Simulation summary

At the r2SCAN level, the (001) surface of EuPdCd [Pnma] (ending in Eu over Pd) shows a tensile surface stress averaged over directions of 0.5 N/m.

At the r2SCAN level, La2OSn2Y2(101) surface [I4/mmm, tetragonal] (terminated by half a layer of YO, with La beneath) shows a tensile surface stress averaged over directions of 1.0 N/m.

According to r2SCAN+rVV10, the (101) surface of Al2SeS2 [I41md] (ending in half a plane of Al over Se and, on the other side, ending in half a plane of Al over 3 S) has a mean surface energy of 0.71 J/m² and a mean tensile surface stress averaged over directions of -0.4 N/m.

According to r2SCAN, the (100) surface of ScRhAu2 [P4/mmm] (ending in ScAu over RhAu and, on the other side, ending in RhAu over ScAu) has a mean surface energy of 1.74 J/m² and a mean tensile surface stress averaged over directions of 2.2 N/m.

According to r2SCAN, C2V3(0001) surface [R-3c, rhombohedral] (C-terminated, with 3 V beneath) has a tensile surface stress averaged over directions of -0.6 N/m.

At the r2SCAN+U level, B2CrF8(10-1) surface [C2/c, monoclinic] (F-terminated, with F and B beneath, from the bulk band edges) shows an ionization energy of 7.1 eV.

According to r2SCAN, AgAlSSe(101) surface [I212121, orthorhombic] (Ag-terminated, with S beneath, from the bulk band edges) has an electron affinity of 3.9 eV.

At the r2SCAN level, GeLaS3(10-2) surface [P21/c, monoclinic] (S-terminated, with La beneath) shows a tensile surface stress averaged over directions of -0.1 N/m.

According to r2SCAN+rVV10, Bi2K4Zn(010) surface [C2221, orthorhombic] (terminated by half a layer of K, with K2Zn beneath) has a tensile surface stress averaged over directions of 0.2 N/m.

According to r2SCAN, B6O12SeZn4(110) surface [I-43m, cubic] (terminated by half a layer of B, with 2 O beneath) has an outer atoms move out from slab middle (B) of -0.09 Å.

According to r2SCAN+rVV10 with HSE06 band edges, interstitial S in TiS2 [R-3m] (in the growth that favours it most) has a formation energy with Fermi level in mid gap of 1.33 eV.

According to r2SCAN+rVV10 with HSE06 band edges, Br_Se in cinnabar-type mercury selenide [P3221, trigonal] (at the allowed chemical potentials that minimize its formation energy) (remark: further charges may be stable) has a formation energy with Fermi level at valence band top (charge +1) of -0.43 eV and a formation energy with Fermi level at valence band top (charge 0) of 0.98 eV.

At the r2SCAN with HSE06 band edges level, interstitial H in B6P [R-3m] (in the growth that favours it most) shows a formation energy with Fermi level at valence band top (charge +1) of 0.40 eV, a formation energy with Fermi level at valence band top (charge 0) of 3.15 eV and a formation energy with Fermi level at valence band top (charge -1) of 5.12 eV.

At the r2SCAN+rVV10 level, PbTe2(110) surface [Pa-3, cubic] (terminated by half a layer of Pb2Te2, with Te beneath) shows a work function of 4.4 eV.

At the r2SCAN with HSE06 band edges level, V_Ba in BaCF2O3Zn [P63/m, hexagonal] shows an emission width at 300 K (electron capture at charge -1) of 0.75 eV.

At the r2SCAN level, the (1-10) surface of SnP2O7 [P-1] (ending in O over O and PO) shows a surface energy of 0.8 J/m2.

According to HSE06, Ba2Ge2Te5(100) surface [Pna21, orthorhombic] (Te-terminated, with Ge and Te beneath, from the bulk band edges) has an ionization energy of 5.2 eV.

At the r2SCAN with HSE06 band edges level, Si_Ga in BaF5Ga [P212121, orthorhombic] (remark: further charges may be stable) shows a transition level above valence band (+1/0) of 6.50 eV and a transition level below conduction band (+1/0) of 2.04 eV.

At the r2SCAN with HSE06 band edges level, F on O's site in CaZrGeO5 [P-1] (site 2i at 0.28 0.37 0.6, in the growth that favours it most) shows a formation energy with Fermi level in mid gap of 0.77 eV.

At the HSE06 level, melilite-type Ba2Ge2O7Zn(110) surface (Ba-terminated, with 2 O beneath, from the bulk band edges) shows an ionization energy of 5.9 eV.

At the r2SCAN level, Al2Mg(101) surface [I41/amd, tetragonal] (Mg-terminated, with Al, Mg and Al beneath) shows a work function of 3.8 eV.

According to HSE06, the (10-1) surface of SrZnV2O7 [P21/c] (ending in O over ZnO and VO, from the bulk band edges) has an electron affinity of 3.8 eV.

According to r2SCAN+rVV10, the (011) surface of CaAg2F6 [P-1] (ending in F over 2 F) has a moment within spheres of topmost atoms (Ag) of 0.56 μB.

According to r2SCAN, a dilute Bi dopant in perovskite IrO3Sr [Pnma, orthorhombic] (remark: it replaces Sr) has a heat of solution at saturation of 0.62 eV and a change of volume of 0.8 Å³ per solute atom.

According to r2SCAN with HSE06 band edges, Mg_La in InLaO4Sr [Pca21, orthorhombic] (at the allowed chemical potentials that minimize its formation energy) has a formation energy with Fermi level at valence band top (charge +1) of 1.90 eV, a formation energy with Fermi level at valence band top (charge 0) of 2.16 eV and a formation energy with Fermi level at valence band top (charge -1) of 3.20 eV.

At the r2SCAN level, barium calcium tungstate(001) surface [I4/m, tetragonal] (O-terminated, with 2 Ba beneath, from the bulk band edges) shows an ionization energy of 4.6 eV.

According to r2SCAN+rVV10, half-Heusler AuBiCa(111) surface (Bi-terminated, with Au beneath and, on the other side, Ca-terminated, with Au beneath) has a mean surface energy of 1.08 J/m² and a mean tensile surface stress averaged over directions of 0.7 N/m.

According to r2SCAN, the (011) surface of TaW3 [Immm] (ending in W over W and Ta) has a work function of 4.0 eV.

According to r2SCAN, Ca2MgMoO6(10-1) surface [P21/c, monoclinic] (O-terminated, with O and O beneath) has a computed gap at face of 1.61 eV.

At the r2SCAN with HSE06 band edges level, Br_Se in GeIrSe [P21, monoclinic] (on the 2a site, fractional coordinates 0.34, 0.26, 0.94) shows a unpaired electrons (charge +1) of 0.00, a unpaired electrons (charge 0) of 1 and a unpaired electrons (charge -1) of 0.00.

At the HSE06 level, AlCs3P2(10-1) surface [P21/c, monoclinic] (Cs-terminated, with Cs and 2 Cs beneath, from the bulk band edges) shows an ionization energy of 2.1 eV.

At the r2SCAN with HSE06 band edges level, N on O's site in KNb3O8 [Cmcm] (site 4c at 0 0.28 0.25) shows a unpaired electrons (charge +1) of 2, a unpaired electrons (charge 0) of 1 and a unpaired electrons (charge -1) of 0.00.